Calculated properties

compound	case	functional	remark	result
H-covered diamond(111)	neutral P atom on C's site, 0.88 nm² supercell	r²SCAN+rVV10	a carrier lies partly on the slab's underside	mean length of the P atom's bonds to the host (in the top atomic layer) 1.80 Å; mean length of the P atom's bonds to the host (in the top atomic layer, without that site's H) 1.78 Å
InAs (111)B (clean, 2x2 reconstruction)	neutral P atom on As's site, 1.92 nm² surface cell	r²SCAN+rVV10	-	mean length of the P atom's bonds to the host (in an adatom's place) 2.36 Å; mean length of the P atom's bonds to the host (in the top atomic layer (a site that bears an adatom)) 2.55 Å; mean length of the P atom's bonds to the host (in the top atomic layer (a threefold site)) 2.52 Å; mean length of the P atom's bonds to the host (in the third atomic layer) 2.54 Å; mean length of the P atom's bonds to the host (in the fifth atomic layer) 2.56 Å